Relaxed structures from a DFT study of a C dangling bond (backed by three C) near the interface of SiO2 on diamond(111)

They can include metastable forms and reference structures, such as a clean host or a free molecule. Learned potentials proposed many of the starting structures, and made any amorphous part.

A reaction's end (C200FH4O66Si24, net moment 1 μB), relaxed in HSE06:
295
Lattice="10.0686 0 0 1.2586 10.8996 0 0.5318 0.5294 20.6019" pbc="T T T"
C 0.134 0.129 0.711
C 2.663 0.126 0.725
C 5.167 0.11 0.678
C 7.685 0.123 0.703
C 1.389 2.316 0.725
C 3.909 2.311 0.692
C 6.426 2.303 0.697
C 8.96 2.307 0.747
C 2.637 4.502 0.742
C 5.163 4.497 0.709
C 7.693 4.477 0.709
C 1.373 6.657 0.698
C 3.895 6.686 0.74
C 6.42 6.676 0.725
C 7.673 8.833 0.722
C 10.195 8.837 0.691
C 2.657 8.853 0.699
C 10.199 4.483 0.77
C 8.929 6.642 0.751
C 5.164 8.844 0.752
C 2.653 1.581 1.226
C 5.166 1.574 1.183
C 7.686 1.575 1.229
C 10.207 1.579 1.236
C 3.908 3.766 1.226
C 6.422 3.76 1.215
C 2.637 5.949 1.228
C 7.673 5.93 1.23
C 1.391 8.118 1.199
C 3.907 8.13 1.243
C 6.417 8.121 1.245
C 8.935 8.111 1.23
C 2.652 10.301 1.242
C 5.171 10.294 1.23
C 7.683 10.294 1.232
C 10.2 10.294 1.203
C 1.383 3.766 1.263
C 8.949 3.761 1.262
C 5.16 5.946 1.252
C 10.196 5.928 1.259
C 5.166 1.577 2.746
C 2.652 1.582 2.767
C 7.682 1.576 2.764
C 10.205 1.578 2.772
C 1.391 3.758 2.787
C 3.908 3.76 2.766
C 6.422 3.758 2.762
C 8.938 3.758 2.785
C 2.64 5.945 2.77
C 5.163 5.94 2.778
C 7.676 5.932 2.771
C 10.201 5.941 2.784
C 1.39 8.119 2.755
C 3.901 8.124 2.775
C 6.425 8.118 2.776
C 8.941 8.118 2.768
C 2.65 10.3 2.772
C 5.171 10.304 2.768
C 7.682 10.298 2.767
C 10.2 10.294 2.754
C 8.941 0.849 3.273
C 1.393 0.854 3.282
C 3.91 0.856 3.276
C 6.423 0.852 3.273
C 2.651 3.033 3.287
C 5.165 3.03 3.271
C 7.679 3.03 3.282
C 10.199 3.03 3.292
C 1.389 5.214 3.293
C 3.903 5.213 3.28
C 6.42 5.21 3.283
C 8.938 5.212 3.289
C 2.645 7.395 3.281
C 5.163 7.395 3.286
C 7.681 7.39 3.282
C 10.201 7.394 3.281
C 1.389 9.571 3.272
C 3.909 9.576 3.284
C 6.425 9.574 3.282
C 8.942 9.571 3.276
C 8.94 0.849 4.812
C 1.391 0.853 4.817
C 3.909 0.856 4.816
C 6.423 0.853 4.812
C 2.65 3.032 4.823
C 5.165 3.029 4.815
C 7.679 3.029 4.817
C 10.199 3.03 4.823
C 1.391 5.214 4.824
C 3.904 5.211 4.816
C 6.422 5.21 4.817
C 8.939 5.213 4.82
C 2.646 7.393 4.816
C 5.164 7.393 4.818
C 7.684 7.391 4.816
C 10.202 7.395 4.818
C 1.389 9.572 4.811
C 3.908 9.575 4.818
C 6.426 9.574 4.816
C 8.943 9.573 4.815
C 1.39 2.305 5.333
C 3.906 2.307 5.335
C 6.422 2.303 5.33
C 8.938 2.301 5.329
C 2.649 4.487 5.335
C 5.162 4.483 5.327
C 7.68 4.484 5.327
C 10.2 4.486 5.33
C 1.391 6.668 5.333
C 3.905 6.663 5.327
C 6.423 6.666 5.327
C 8.942 6.666 5.328
C 2.646 8.847 5.325
C 5.168 8.847 5.326
C 7.685 8.847 5.326
C 10.203 8.846 5.329
C 3.908 11.029 5.329
C 6.426 11.028 5.327
C 8.94 11.025 5.327
C 11.457 11.025 5.323
C 1.389 2.304 6.869
C 3.904 2.307 6.877
C 6.421 2.302 6.869
C 8.937 2.301 6.866
C 2.649 4.487 6.873
C 5.163 4.484 6.865
C 7.681 4.485 6.857
C 10.2 4.486 6.86
C 1.393 6.667 6.87
C 3.907 6.662 6.863
C 6.426 6.667 6.862
C 8.943 6.665 6.861
C 2.647 8.846 6.86
C 5.169 8.847 6.859
C 7.686 8.848 6.861
C 10.204 8.845 6.867
C 3.907 11.029 6.865
C 6.426 11.028 6.863
C 8.94 11.024 6.869
C 11.455 11.025 6.859
C 2.643 1.58 7.391
C 5.162 1.579 7.385
C 7.678 1.574 7.389
C 10.197 1.575 7.379
C 1.389 3.76 7.374
C 3.904 3.761 7.392
C 6.422 3.758 7.37
C 8.938 3.756 7.364
C 2.647 5.941 7.389
C 5.169 5.937 7.374
C 7.68 5.94 7.37
C 10.204 5.939 7.374
C 1.396 8.117 7.388
C 3.906 8.115 7.357
C 6.433 8.125 7.373
C 8.944 8.117 7.368
C 2.642 10.302 7.366
C 5.171 10.302 7.365
C 7.68 10.3 7.382
C 10.201 10.297 7.378
C 2.639 1.579 8.94
C 5.157 1.579 8.926
C 7.678 1.575 8.94
C 10.195 1.576 8.918
C 1.386 3.76 8.903
C 3.903 3.763 8.943
C 6.425 3.759 8.898
C 8.939 3.763 8.888
C 2.647 5.943 8.94
C 5.175 5.942 8.91
C 7.69 5.935 8.905
C 10.197 5.934 8.907
C 1.4 8.114 8.941
C 3.912 8.129 8.893
C 6.436 8.126 8.912
C 8.946 8.114 8.895
C 2.653 10.293 8.913
C 5.157 10.296 8.908
C 7.679 10.3 8.927
C 10.2 10.294 8.915
C 3.908 9.571 9.283
C 1.386 0.844 9.449
C 3.886 0.848 9.434
C 8.936 0.848 9.441
C 5.16 3.033 9.433
C 7.694 3.035 9.415
C 10.184 3.034 9.406
C 1.379 5.215 9.44
C 3.912 5.221 9.445
C 6.437 5.215 9.428
C 8.942 5.209 9.388
C 5.184 7.414 9.386
C 7.69 7.382 9.426
C 10.206 7.378 9.428
C 1.398 9.562 9.436
C 6.414 9.574 9.445
C 8.941 9.57 9.419
C 6.414 0.852 9.459
C 2.639 3.035 9.454
C 2.667 7.402 9.457
H 8.94 5.201 10.472
O 3.825 0.826 10.827
O 8.925 0.839 10.839
O 5.159 3.031 10.838
O 7.741 3.058 10.812
O 10.13 3.054 10.799
O 6.486 5.213 10.846
O 7.713 7.335 10.835
O 10.208 7.331 10.831
O 5.232 7.478 10.757
O 1.432 9.534 10.84
O 8.943 9.571 10.821
O 1.394 0.812 10.863
O 6.39 0.85 10.874
O 2.623 3.043 10.865
O 1.323 5.22 10.856
O 3.934 5.243 10.853
O 2.721 7.452 10.875
O 6.369 9.573 10.861
Si 1.322 3.741 11.502
Si 6.456 3.725 11.479
Si 4.037 6.732 11.48
Si 8.966 8.109 11.478
Si 6.345 11.043 11.535
Si 11.432 10.991 11.516
F 3.783 9.458 12.92
O 4.496 6.7 13.002
O 6.53 3.621 13.063
O 1.085 3.658 13.076
O 9.03 8.249 13.062
O 11.302 10.943 13.115
O 6.236 11.121 13.14
H 3.349 9.546 13.739
O 7.186 6.798 14.101
Si 5.567 6.544 14.192
Si 5.87 3.62 14.536
Si 8.497 7.712 14.478
Si 0.851 3.345 14.635
Si 4.919 0.788 14.662
O 4.795 2.414 14.663
Si 11.485 11.172 14.7
O 5.213 5.068 14.754
O 0.752 1.755 14.923
O 9.536 3.933 15.232
O 9.761 6.952 15.183
O 2.586 10.16 15.241
O 6.36 0.546 15.32
O 2.128 4.042 15.335
O 5.117 7.623 15.278
O 8.204 8.947 15.497
O 10.136 10.838 15.529
O 5.028 10.974 15.579
O 7.025 3.561 15.65
Si 8.636 10.428 16.016
Si 8.362 4.118 16.332
Si 3.773 10.288 16.361
O 3.211 6.274 16.515
Si 2.379 4.9 16.675
Si 9.855 6.468 16.734
Si 4.419 7.33 16.684
O 8.428 5.671 16.864
O 10.975 5.374 17.148
O 3.979 8.837 17.057
O 8.436 10.598 17.619
O 3.266 11.135 17.646
O 8.468 3.267 17.695
O 3.091 3.856 17.688
O 5.511 6.688 17.692
O 10.262 7.749 17.669
Si 10.624 7.856 19.245
Si 8.259 10.769 19.209
Si 3.203 10.894 19.24
Si 8.288 3.497 19.263
Si 3.172 3.623 19.267
Si 5.663 6.541 19.274
O 3.239 0.649 19.926
O 5.688 0.576 19.857
O 8.228 0.649 19.898
O 0.664 0.672 19.913
O 6.968 2.825 19.892
O 1.896 2.889 19.916
O 4.441 2.859 19.883
O 8.276 4.992 19.893
O 5.689 5.051 19.891
O 1.861 7.139 19.878
O 4.415 7.277 19.949
O 6.937 7.26 19.921
O 8.177 9.328 19.919
O 10.708 9.345 19.867
O 3.237 9.402 19.881
O 9.559 2.849 19.965
O 3.122 5.072 19.951
O 9.429 7.1 19.97
H 10.731 5.009 20.289
H 5.697 9.37 20.269

A reaction's end (C200FH4O66Si24, net moment 1 μB), relaxed in HSE06:
295
Lattice="10.0686 0 0 1.2586 10.8996 0 0.5318 0.5294 20.6019" pbc="T T T"
C 0.137 0.129 0.713
C 2.665 0.126 0.73
C 5.169 0.11 0.68
C 7.687 0.122 0.704
C 1.391 2.316 0.727
C 3.91 2.312 0.694
C 6.428 2.303 0.698
C 8.962 2.307 0.747
C 2.638 4.502 0.743
C 5.165 4.497 0.711
C 7.695 4.477 0.71
C 1.375 6.658 0.699
C 3.897 6.686 0.743
C 6.421 6.677 0.726
C 7.675 8.833 0.723
C 10.197 8.836 0.692
C 2.66 8.854 0.702
C 10.201 4.483 0.771
C 8.93 6.642 0.752
C 5.166 8.845 0.754
C 2.655 1.582 1.229
C 5.168 1.574 1.185
C 7.688 1.574 1.23
C 10.209 1.579 1.237
C 3.91 3.766 1.227
C 6.424 3.76 1.216
C 2.639 5.95 1.229
C 7.675 5.93 1.23
C 1.393 8.119 1.201
C 3.909 8.13 1.247
C 6.419 8.121 1.247
C 8.937 8.111 1.232
C 2.654 10.301 1.246
C 5.174 10.294 1.234
C 7.684 10.294 1.233
C 10.203 10.294 1.204
C 1.385 3.766 1.264
C 8.951 3.761 1.261
C 5.162 5.946 1.253
C 10.198 5.928 1.26
C 5.167 1.577 2.748
C 2.654 1.582 2.769
C 7.684 1.575 2.765
C 10.207 1.578 2.773
C 1.393 3.758 2.788
C 3.91 3.761 2.767
C 6.424 3.758 2.762
C 8.94 3.758 2.784
C 2.643 5.945 2.771
C 5.165 5.941 2.78
C 7.678 5.933 2.771
C 10.203 5.941 2.784
C 1.392 8.119 2.757
C 3.903 8.124 2.777
C 6.427 8.118 2.777
C 8.943 8.118 2.769
C 2.653 10.3 2.775
C 5.173 10.304 2.771
C 7.684 10.298 2.768
C 10.202 10.294 2.755
C 8.944 0.848 3.274
C 1.395 0.854 3.284
C 3.912 0.855 3.278
C 6.425 0.852 3.273
C 2.653 3.033 3.288
C 5.167 3.03 3.272
C 7.681 3.03 3.282
C 10.202 3.03 3.292
C 1.391 5.215 3.294
C 3.905 5.214 3.282
C 6.422 5.21 3.284
C 8.94 5.212 3.289
C 2.647 7.396 3.283
C 5.165 7.395 3.288
C 7.683 7.39 3.283
C 10.203 7.394 3.282
C 1.391 9.571 3.274
C 3.911 9.576 3.287
C 6.427 9.573 3.284
C 8.945 9.571 3.277
C 8.943 0.849 4.813
C 1.394 0.853 4.819
C 3.911 0.856 4.818
C 6.424 0.853 4.813
C 2.653 3.032 4.823
C 5.166 3.03 4.815
C 7.681 3.03 4.816
C 10.201 3.03 4.823
C 1.393 5.214 4.824
C 3.906 5.212 4.818
C 6.424 5.211 4.817
C 8.942 5.213 4.819
C 2.648 7.394 4.819
C 5.166 7.393 4.82
C 7.686 7.391 4.817
C 10.204 7.395 4.818
C 1.392 9.571 4.813
C 3.91 9.575 4.821
C 6.428 9.574 4.818
C 8.945 9.572 4.815
C 1.393 2.305 5.333
C 3.909 2.307 5.335
C 6.424 2.303 5.328
C 8.94 2.301 5.327
C 2.651 4.487 5.335
C 5.164 4.483 5.327
C 7.682 4.485 5.326
C 10.202 4.486 5.329
C 1.394 6.668 5.334
C 3.907 6.665 5.331
C 6.425 6.667 5.328
C 8.944 6.666 5.328
C 2.649 8.847 5.329
C 5.169 8.847 5.33
C 7.687 8.847 5.326
C 10.205 8.845 5.33
C 3.91 11.029 5.332
C 6.427 11.027 5.329
C 8.942 11.025 5.327
C 11.46 11.025 5.326
C 1.391 2.305 6.869
C 3.907 2.307 6.877
C 6.424 2.303 6.866
C 8.94 2.301 6.862
C 2.651 4.487 6.872
C 5.165 4.484 6.863
C 7.683 4.486 6.855
C 10.202 4.486 6.859
C 1.395 6.667 6.87
C 3.909 6.664 6.868
C 6.429 6.667 6.862
C 8.946 6.665 6.86
C 2.65 8.846 6.864
C 5.171 8.848 6.864
C 7.689 8.848 6.861
C 10.207 8.844 6.867
C 3.909 11.029 6.869
C 6.427 11.028 6.866
C 8.942 11.025 6.866
C 11.46 11.025 6.862
C 2.645 1.581 7.392
C 5.166 1.58 7.383
C 7.681 1.575 7.384
C 10.199 1.577 7.377
C 1.392 3.76 7.373
C 3.906 3.761 7.391
C 6.425 3.759 7.367
C 8.941 3.756 7.361
C 2.65 5.94 7.389
C 5.172 5.935 7.374
C 7.683 5.94 7.369
C 10.207 5.939 7.373
C 1.398 8.117 7.39
C 3.908 8.12 7.369
C 6.435 8.125 7.375
C 8.947 8.117 7.368
C 2.648 10.301 7.375
C 5.169 10.301 7.375
C 7.684 10.301 7.38
C 10.202 10.297 7.376
C 2.641 1.582 8.941
C 5.163 1.582 8.921
C 7.681 1.577 8.932
C 10.195 1.579 8.914
C 1.387 3.761 8.902
C 3.906 3.762 8.94
C 6.428 3.76 8.894
C 8.941 3.765 8.883
C 2.649 5.938 8.938
C 5.179 5.938 8.908
C 7.694 5.935 8.903
C 10.199 5.934 8.905
C 1.4 8.112 8.943
C 3.914 8.122 8.897
C 6.441 8.125 8.914
C 8.948 8.114 8.894
C 2.649 10.298 8.912
C 5.167 10.301 8.909
C 7.685 10.301 8.923
C 10.2 10.296 8.91
C 1.383 0.851 9.45
C 3.895 0.858 9.433
C 8.935 0.851 9.435
C 5.165 3.034 9.431
C 7.697 3.036 9.41
C 10.184 3.036 9.403
C 1.379 5.213 9.439
C 3.915 5.215 9.443
C 6.442 5.213 9.427
C 8.944 5.208 9.386
C 5.191 7.405 9.386
C 7.694 7.381 9.426
C 10.207 7.377 9.428
C 1.393 9.563 9.437
C 3.91 9.573 9.39
C 6.425 9.576 9.446
C 8.944 9.57 9.417
C 6.42 0.855 9.454
C 2.641 3.037 9.455
C 2.665 7.393 9.459
H 8.943 5.199 10.47
O 8.913 0.847 10.832
O 3.856 0.862 10.826
O 5.167 3.033 10.834
O 7.748 3.057 10.804
O 10.127 3.06 10.795
O 6.495 5.209 10.846
O 7.717 7.334 10.834
O 10.207 7.328 10.83
O 5.246 7.441 10.757
O 1.401 9.542 10.839
F 3.909 9.574 10.754
O 8.946 9.57 10.817
O 1.371 0.839 10.864
O 6.408 0.86 10.869
O 2.622 3.046 10.864
O 1.322 5.218 10.852
O 3.94 5.223 10.854
O 2.706 7.406 10.878
O 6.408 9.581 10.862
Si 1.319 3.741 11.503
Si 6.466 3.72 11.476
Si 4.037 6.71 11.477
Si 8.969 8.111 11.479
Si 11.415 11.001 11.516
Si 6.365 11.055 11.531
O 4.48 6.759 13.004
O 6.545 3.601 13.059
O 1.078 3.668 13.075
O 9.029 8.254 13.061
O 11.314 10.93 13.109
O 6.215 11.11 13.134
H 3.873 9.412 13.215
O 7.182 6.8 14.084
Si 5.563 6.553 14.186
Si 5.862 3.616 14.523
Si 8.49 7.716 14.475
O 4.777 2.418 14.639
Si 0.837 3.34 14.633
Si 4.876 0.788 14.659
O 5.196 5.065 14.702
Si 11.467 11.162 14.701
O 0.737 1.753 14.902
O 9.521 3.931 15.229
O 9.751 6.954 15.183
O 6.297 0.54 15.347
O 2.115 4.035 15.336
O 5.133 7.616 15.289
O 2.492 10.155 15.328
O 8.187 8.949 15.491
O 10.076 10.881 15.484
O 4.966 10.979 15.543
O 7.002 3.575 15.653
Si 8.607 10.436 16.01
Si 8.349 4.119 16.33
Si 3.731 10.28 16.354
O 3.213 6.265 16.506
Si 2.372 4.898 16.672
Si 9.849 6.469 16.734
Si 4.413 7.331 16.685
O 8.421 5.671 16.865
O 10.971 5.376 17.145
O 3.972 8.834 17.057
O 8.435 10.597 17.619
O 8.457 3.267 17.693
O 3.087 3.856 17.689
O 5.503 6.684 17.695
O 10.257 7.749 17.67
O 3.29 11.141 17.659
Si 10.625 7.857 19.244
Si 8.259 10.769 19.208
Si 3.212 10.895 19.243
Si 8.287 3.497 19.262
Si 3.172 3.623 19.267
Si 5.662 6.542 19.275
O 3.244 0.65 19.934
O 5.69 0.575 19.86
O 8.229 0.648 19.899
O 0.669 0.671 19.916
O 6.969 2.824 19.894
O 1.897 2.889 19.918
O 4.442 2.86 19.885
O 8.277 4.991 19.894
O 5.69 5.051 19.893
O 1.862 7.14 19.878
O 6.937 7.26 19.922
O 8.178 9.327 19.921
O 10.711 9.345 19.869
O 3.241 9.402 19.886
O 9.559 2.848 19.964
O 3.124 5.071 19.952
O 9.43 7.1 19.971
O 4.416 7.278 19.953
H 10.733 5.01 20.289
H 5.697 9.371 20.272

A reaction's end (C200FH3O66Si24), relaxed in HSE06:
294
Lattice="10.0686 0 0 1.2586 10.8996 0 0.5318 0.5294 20.6019" pbc="T T T"
C 0.136 0.128 0.712
C 2.664 0.126 0.73
C 5.168 0.109 0.68
C 7.686 0.122 0.704
C 1.39 2.316 0.727
C 3.909 2.312 0.694
C 6.427 2.303 0.699
C 8.961 2.307 0.747
C 2.638 4.502 0.744
C 5.164 4.497 0.712
C 7.694 4.477 0.71
C 1.374 6.658 0.7
C 3.896 6.686 0.743
C 6.42 6.676 0.727
C 7.674 8.833 0.723
C 10.196 8.836 0.692
C 2.659 8.853 0.702
C 10.2 4.483 0.771
C 8.93 6.642 0.752
C 5.165 8.844 0.755
C 2.654 1.581 1.229
C 5.167 1.574 1.185
C 7.687 1.574 1.23
C 10.208 1.579 1.237
C 3.909 3.766 1.228
C 6.423 3.76 1.217
C 2.638 5.949 1.23
C 7.674 5.93 1.231
C 1.392 8.118 1.202
C 3.908 8.13 1.247
C 6.418 8.121 1.247
C 8.936 8.111 1.232
C 2.653 10.301 1.246
C 5.173 10.294 1.233
C 7.683 10.294 1.233
C 10.202 10.294 1.204
C 1.384 3.766 1.265
C 8.95 3.761 1.262
C 5.161 5.946 1.255
C 10.197 5.928 1.26
C 5.166 1.577 2.748
C 2.653 1.582 2.769
C 7.683 1.575 2.766
C 10.206 1.578 2.773
C 1.393 3.758 2.788
C 3.909 3.76 2.768
C 6.423 3.758 2.763
C 8.939 3.758 2.785
C 2.642 5.945 2.772
C 5.164 5.941 2.781
C 7.677 5.932 2.772
C 10.202 5.941 2.784
C 1.391 8.119 2.757
C 3.902 8.124 2.778
C 6.426 8.118 2.778
C 8.942 8.118 2.769
C 2.652 10.3 2.775
C 5.172 10.304 2.771
C 7.683 10.298 2.768
C 10.201 10.294 2.755
C 8.943 0.848 3.275
C 1.394 0.854 3.284
C 3.911 0.855 3.278
C 6.424 0.852 3.274
C 2.652 3.033 3.288
C 5.166 3.03 3.272
C 7.681 3.03 3.282
C 10.201 3.03 3.293
C 1.39 5.214 3.294
C 3.904 5.214 3.283
C 6.421 5.21 3.285
C 8.939 5.212 3.29
C 2.646 7.396 3.283
C 5.164 7.395 3.288
C 7.682 7.39 3.283
C 10.202 7.394 3.282
C 1.39 9.571 3.274
C 3.91 9.576 3.287
C 6.426 9.573 3.285
C 8.944 9.571 3.277
C 8.942 0.849 4.813
C 1.393 0.853 4.819
C 3.91 0.856 4.819
C 6.423 0.852 4.814
C 2.652 3.032 4.824
C 5.165 3.03 4.815
C 7.68 3.029 4.817
C 10.2 3.03 4.823
C 1.393 5.214 4.825
C 3.905 5.212 4.819
C 6.423 5.21 4.818
C 8.941 5.213 4.819
C 2.647 7.394 4.819
C 5.166 7.393 4.821
C 7.685 7.391 4.817
C 10.203 7.395 4.819
C 1.391 9.571 4.814
C 3.91 9.575 4.821
C 6.427 9.574 4.818
C 8.944 9.572 4.815
C 1.392 2.305 5.334
C 3.908 2.307 5.336
C 6.423 2.303 5.329
C 8.939 2.301 5.328
C 2.65 4.487 5.336
C 5.163 4.484 5.327
C 7.681 4.485 5.326
C 10.201 4.486 5.329
C 1.393 6.668 5.334
C 3.906 6.665 5.332
C 6.424 6.667 5.329
C 8.943 6.666 5.328
C 2.648 8.847 5.329
C 5.168 8.847 5.331
C 7.686 8.847 5.327
C 10.204 8.845 5.33
C 3.909 11.029 5.332
C 6.426 11.027 5.33
C 8.941 11.025 5.327
C 11.46 11.024 5.326
C 1.39 2.305 6.869
C 3.906 2.307 6.878
C 6.423 2.303 6.866
C 8.939 2.301 6.863
C 2.651 4.487 6.873
C 5.164 4.484 6.864
C 7.683 4.486 6.855
C 10.201 4.486 6.859
C 1.394 6.667 6.87
C 3.908 6.664 6.869
C 6.428 6.667 6.862
C 8.945 6.665 6.86
C 2.649 8.846 6.865
C 5.17 8.848 6.864
C 7.688 8.848 6.861
C 10.206 8.844 6.867
C 3.908 11.029 6.87
C 6.426 11.028 6.867
C 8.941 11.025 6.866
C 11.459 11.025 6.863
C 2.644 1.581 7.392
C 5.165 1.58 7.384
C 7.68 1.575 7.384
C 10.198 1.577 7.377
C 1.391 3.76 7.373
C 3.905 3.761 7.392
C 6.424 3.759 7.367
C 8.94 3.756 7.361
C 2.649 5.94 7.39
C 5.171 5.935 7.375
C 7.682 5.94 7.37
C 10.206 5.939 7.373
C 1.397 8.117 7.389
C 3.907 8.12 7.37
C 6.435 8.125 7.375
C 8.946 8.117 7.368
C 2.648 10.3 7.376
C 5.168 10.3 7.376
C 7.683 10.301 7.381
C 10.201 10.297 7.376
C 2.64 1.582 8.942
C 5.162 1.582 8.922
C 7.68 1.577 8.932
C 10.194 1.579 8.914
C 1.387 3.761 8.902
C 3.905 3.762 8.942
C 6.428 3.76 8.895
C 8.941 3.765 8.883
C 2.648 5.938 8.939
C 5.179 5.938 8.909
C 7.693 5.935 8.903
C 10.198 5.933 8.905
C 1.399 8.112 8.942
C 3.913 8.122 8.898
C 6.44 8.125 8.914
C 8.947 8.114 8.894
C 2.648 10.298 8.913
C 5.166 10.301 8.91
C 7.684 10.301 8.923
C 10.199 10.296 8.91
C 3.894 0.858 9.434
C 8.934 0.851 9.435
C 5.165 3.034 9.432
C 7.697 3.035 9.409
C 10.184 3.036 9.403
C 1.379 5.213 9.44
C 3.915 5.216 9.446
C 6.442 5.213 9.428
C 8.944 5.208 9.386
C 5.19 7.405 9.386
C 7.693 7.38 9.426
C 10.206 7.377 9.427
C 1.391 9.563 9.436
C 3.909 9.573 9.396
C 6.424 9.575 9.446
C 8.943 9.57 9.417
C 1.382 0.852 9.45
C 6.419 0.855 9.455
C 2.64 3.038 9.456
C 2.664 7.393 9.459
H 8.942 5.199 10.47
O 8.912 0.847 10.833
O 3.855 0.861 10.827
O 5.167 3.034 10.835
O 7.749 3.056 10.802
O 10.126 3.059 10.794
O 6.496 5.208 10.847
O 7.717 7.334 10.834
O 10.207 7.328 10.83
O 5.246 7.442 10.756
O 1.4 9.541 10.839
F 3.908 9.573 10.76
O 8.945 9.571 10.817
O 1.37 0.839 10.864
O 6.406 0.859 10.871
O 2.621 3.047 10.865
O 1.321 5.218 10.853
O 3.939 5.228 10.859
O 2.703 7.409 10.877
O 6.407 9.581 10.862
Si 1.317 3.741 11.504
Si 6.468 3.718 11.477
Si 4.034 6.718 11.478
Si 8.968 8.111 11.478
Si 11.414 11 11.515
Si 6.364 11.054 11.533
O 4.469 6.797 13.006
O 6.554 3.591 13.058
O 1.074 3.664 13.076
O 9.03 8.256 13.061
O 11.317 10.928 13.107
O 6.207 11.101 13.135
O 7.179 6.803 14.078
Si 5.559 6.562 14.177
Si 5.862 3.619 14.517
Si 8.489 7.717 14.474
O 4.783 2.414 14.639
Si 0.834 3.335 14.634
Si 4.889 0.785 14.659
O 5.187 5.067 14.669
Si 11.482 11.152 14.699
O 0.738 1.748 14.904
O 9.518 3.926 15.231
O 9.749 6.953 15.181
O 6.323 0.543 15.329
O 2.113 4.03 15.337
O 5.139 7.616 15.293
O 2.528 10.151 15.299
O 8.187 8.948 15.492
O 10.098 10.858 15.494
O 4.992 10.971 15.557
O 6.993 3.594 15.656
Si 8.619 10.433 16.008
Si 8.346 4.123 16.332
Si 3.745 10.275 16.352
O 3.217 6.26 16.501
Si 2.373 4.895 16.67
Si 9.85 6.471 16.733
Si 4.415 7.327 16.686
O 8.423 5.674 16.867
O 10.973 5.378 17.143
O 3.974 8.829 17.06
O 8.433 10.599 17.617
O 8.451 3.268 17.693
O 3.086 3.856 17.689
O 5.503 6.678 17.697
O 10.259 7.75 17.67
O 3.288 11.134 17.654
Si 10.625 7.857 19.245
Si 8.259 10.769 19.207
Si 3.21 10.893 19.241
Si 8.285 3.497 19.263
Si 3.171 3.623 19.268
Si 5.662 6.54 19.277
O 3.242 0.649 19.933
O 5.689 0.575 19.859
O 8.228 0.648 19.898
O 0.668 0.67 19.915
O 6.967 2.824 19.895
O 1.896 2.889 19.919
O 4.441 2.859 19.885
O 8.276 4.991 19.895
O 5.689 5.05 19.895
O 1.861 7.139 19.879
O 6.936 7.259 19.923
O 8.177 9.328 19.92
O 10.71 9.345 19.869
O 3.24 9.401 19.886
O 9.558 2.848 19.964
O 3.123 5.071 19.953
O 9.43 7.1 19.971
O 4.416 7.277 19.954
H 10.732 5.009 20.29
H 5.696 9.371 20.272
